## a regular O atom near the interface of amorphous HfO2 on amorphous In3GaZn2O8, 1.1 Å into the amorphous HfO2 from interface 1, total charge +1, reaction: O-H → H on another O, sought towards the channel's middle
r2SCAN results
remark: one path at one site in one model; an end point may not be fully relaxed; not checked against measurements
forward barrier: 1.06 eV
reverse barrier: 0.47 eV
reaction energy (final less initial state): 0.59 eV

## SiO2/Si0.75Ge0.25(001) strained to Si, Si dangling bond (backed by two Si and one Ge, a model of the Pb1 centre) near the interface, 1.0 Å into the Si0.75Ge0.25 from interface 1, total charge 0, reaction: Si-H + H′2 → Si-H′ + HH′
HSE06 results
remark: one path at one site in one model; this method missed its lab check
forward barrier: 2.59 eV
reverse barrier: 2.74 eV
reaction energy (final less initial state): -0.15 eV

## oxygen vacancy near the Si4O5N2/Si(001) interface, 4.7 Å into the amorphous Si4O5N2 from interface 1, total charge 0, reaction: among the atoms of Si-Si + H2, a step that breaks H-H and forms Si-H and Si-H
r²SCAN+rVV10 results
remark: one path at one site in one model; a more direct path may be much lower; may include a change elsewhere in the stack; not checked against measurements
forward barrier: 1.18 eV
reverse barrier: 3.76 eV

## an O vacancy near the interface of amorphous HfO2 on amorphous InGaZnO4, 2.6 Å into the amorphous InGaZnO4 from interface 2, total charge +2, reaction: H in the O vacancy + H on a nearby anion → the vacancy + H2
HISS results
remark: one path at one site in one model; the H2 is bound to the site; a doubtful saddle; no saddle lies above both ends; not checked against measurements
forward barrier: 1.75 eV

## Si dangling bond back-bonded to three O atoms near the Si(001)/SiO2 interface, model 2, 2.6 Å into the amorphous SiO2 from interface 1, total charge 0, reaction: Si• + HF → Si-F + H
LC-ωPBE results
remark: one path at one site in one model; the released atom ends up bonded, not free; may include a change elsewhere in the stack; the reactants have a lower arrangement; not checked against measurements
forward barrier: 0.64 eV

## a Ge dangling bond (backed by two Si and one Ge) near the interface of SiO2 on relaxed Si0.5Ge0.5(001), 0.5 Å into the Si0.5Ge0.5 from interface 2, total charge 0, reaction: Ge• + H2 → Ge-H + H
HISS results
remark: one path at one site in one model; the released atom ends up bonded, not free; the same calculation in HSE06 missed its lab check
forward barrier: 1.40 eV

## near-interfacial V_O in an amorphous Al2O3/InGaZn4O7 bilayer, both layers amorphous, 1.3 Å into the amorphous Al2O3 from interface 2, total charge +2, reaction: H in the O vacancy + H on a nearby anion → the vacancy + H2
r2SCAN results
remark: one path at one site in one model; may include a change elsewhere in the stack; the reactants have a lower arrangement; not checked against measurements
forward barrier: 0.37 eV
reaction energy (final less initial state): -0.71 eV

## near-interfacial V_O in an amorphous HfO2/In2O3 bilayer, both layers amorphous, 0.0 Å into the amorphous HfO2 from interface 1, total charge +1, reaction: H in the O vacancy → the vacancy + H on a nearby anion
r2SCAN results
remark: one path at one site in one model; may include a change elsewhere in the stack; more than one step, with one saddle converged; not checked against measurements
forward barrier: 2.12 eV

## Si dangling bond (backed by one Ge, one O and one Si) near the interface of HfO2/SiO2 on Si0.75Ge0.25(001) strained to Si, 0.6 Å into the Si0.75Ge0.25 from interface 1, the upper (001) face of Si0.75Ge0.25 against SiO2, total charge 0, reaction: Si-H + H′2 → Si-H′ + HH′
r²SCAN+rVV10 results
remark: one path at one site in one model; more than one step, with one saddle converged; the same calculation in HSE06 missed its lab check
forward barrier: 1.80 eV
reverse barrier: 2.15 eV

## near-interface As dangling-bond trap with Al, Ga and In back bonds (one of each) for Al2O3 on As-terminated In0.5Ga0.5As(001), 1.0 Å into the In0.5Ga0.5As from interface 2, the lower As-terminated (001) face of In0.5Ga0.5As against Al2O3, total charge +1, reaction: As-H + H in a bond of the channel → bare As + H2
r2SCAN results
remark: one path at one site in one model; the bonds that change differ from those named; more than one step, with one saddle converged; not checked against measurements
forward barrier: 1.99 eV
reverse barrier: 0.73 eV

## a Si dangling bond (backed by three N) near the interface of Si3N4 on the polar faces of Al0.25Ga0.75N, 5.1 Å into the amorphous Si3N4 from interface 2, the N face, (000-1), of Al0.25Ga0.75N against Si3N4, total charge 0, reaction: Si• + H2 → Si-H + H
r²SCAN+rVV10 results
remark: one path at one site in one model; not checked against measurements
forward barrier: 0.40 eV
reverse barrier: 0.12 eV
reaction energy (final less initial state): 0.27 eV

## regular O atom near the a-SiO2/a-InGaZnO4 interface (model 2), 1.3 Å into the amorphous InGaZnO4 from interface 2, total charge +1, reaction: O-H → H on another O, sought towards the channel's middle
r2SCAN results
remark: one path at one site in one model; not checked against measurements
forward barrier: 1.29 eV
reverse barrier: 0.28 eV
reaction energy (final less initial state): 1.01 eV

## Si DB with three O nearest neighbours near the interface of SiO2/4H-SiC, polar faces, 4.6 Å into the amorphous SiO2 from interface 1, the Si face, (0001), of 4H-SiC against SiO2, total charge 0, reaction: Si-H + HCl → Si-Cl + H2
r2SCAN results
remark: one path at one site in one model; not checked against measurements
forward barrier: 1.53 eV

## N vacancy near the interface of Si3N4 deposited on the polar faces of GaN, 3.4 Å into the amorphous Si3N4 from interface 1, the Ga face, (0001), of GaN against Si3N4, total charge +2, reaction: H in the N vacancy → the vacancy + H on a nearby anion
HSE06 results
remark: one path at one site in one model; the reactants have a lower arrangement; not checked against measurements
forward barrier: 1.53 eV
reaction energy (final less initial state): -0.38 eV

## an O vacancy near the interface of amorphous Al2O3 on amorphous InGa3Zn2O8, 5.1 Å into the amorphous Al2O3 from interface 2, total charge 0, reaction: the O vacancy + H2 → 2 H on its cations
HISS results
remark: one path at one site in one model; the reactants have a lower arrangement; not checked against measurements
forward barrier: 0.88 eV
reaction energy (final less initial state): -1.19 eV

## a Si dangling bond (backed by two Si and one O) near the interface of HfO2/SiO2 on Si(001) (model 2), 0.5 Å into the Si from interface 1, the upper (001) face of Si against SiO2, total charge +1, reaction: Si-H + H in a bond of the channel → bare Si + H2
r2SCAN results
remark: one path at one site in one model; the same calculation in HSE06 missed its lab check
forward barrier: 1.15 eV
reverse barrier: 0.74 eV
reaction energy (final less initial state): 0.41 eV

## O vacancy near the interface of amorphous SiO2 on one-layer MoS2, 2.5 Å into the amorphous SiO2 from interface 1, total charge 0, reaction: among the atoms of Si-Si + a free H atom, a step that breaks S-H and Si-Si and forms Si-O and Si-H
RPBE results
remark: one path at one site in one model; a more direct path may be much lower; the start was held apart, and is no minimum; may include a change elsewhere in the stack; more than one step, with one saddle converged; not checked against measurements
forward barrier: 0.31 eV

## unsaturated bond on a Si atom bonded to three other Si atoms, close to the interface of Si2N2O on Si(001), 1.0 Å into the Si from interface 2, total charge -1, reaction: Si-H → H in one of that atom's back bonds
r2SCAN results
remark: one path at one site in one model; a carrier stays in the bands, so the reacting atoms have another charge; the same calculation in HSE06 missed its lab check
forward barrier: 1.64 eV
reverse barrier: 0.24 eV
reaction energy (final less initial state): 1.40 eV

## near-interfacial V_O in an amorphous HfO2/InGaZn4O7 bilayer, both layers amorphous, 6.7 Å into the amorphous InGaZn4O7 from interface 1, total charge 0, reaction: the O vacancy + H2 → 2 H on its cations
HSE06 results
remark: one path at one site in one model; not checked against measurements
forward barrier: 1.48 eV
reverse barrier: 0.72 eV
reaction energy (final less initial state): 0.76 eV

## unsaturated bond on a Si atom bonded to three other Si atoms, close to the interface of Al2O3 on Si(001), 0.9 Å into the Si from interface 1, the upper (001) face of Si against Al2O3, total charge 0, reaction: Si-H → H in one of that atom's back bonds
RPBE results
remark: one path at one site in one model; the same calculation in HSE06 missed its lab check
forward barrier: 1.58 eV
reverse barrier: 0.66 eV
reaction energy (final less initial state): 0.91 eV

## regular silicon-oxygen bond near the interface of amorphous HfO2 on amorphous SiO2, 1.3 Å into the amorphous SiO2 from interface 1, total charge 0, reaction: Si-O + H2 → Si-H + H-O
r2SCAN results
remark: one path at one site in one model; not checked against measurements
forward barrier: 3.96 eV

## Ge dangling bond back-bonded to three O atoms near the GeO2/Ge(001) interface, 3.7 Å into the amorphous GeO2 from interface 2, total charge 0, reaction: Ge-H + H2O → Ge-OH + H2
RPBE results
remark: one path at one site in one model; not checked against measurements
forward barrier: 2.60 eV

## arsenic dangling bond with two Ga back-bond neighbors near the interface between Al2O3 and As-terminated GaAs(001), 0.7 Å into the GaAs from interface 1, the upper As-terminated (001) face of GaAs against Al2O3, total charge +1, reaction: As-H + H in a bond of the channel → bare As + H2
HSE06 results
remark: one path at one site in one model; the bonds that change differ from those named; an end point may not be fully relaxed; more than one step, with one saddle converged; the path dips below its start; the reactants have a lower arrangement; not checked against measurements
forward barrier: 0.66 eV

## O vacancy near the interface of amorphous Al2O3 on one-layer WSe2, 1.7 Å into the amorphous Al2O3 from interface 1, total charge +1, reaction: H in the O vacancy → the vacancy + H on a nearby anion
HSE06+D3(BJ) results
remark: one path at one site in one model; may include a change elsewhere in the stack; not checked against measurements
forward barrier: 1.48 eV
reverse barrier: 1.21 eV
reaction energy (final less initial state): 0.28 eV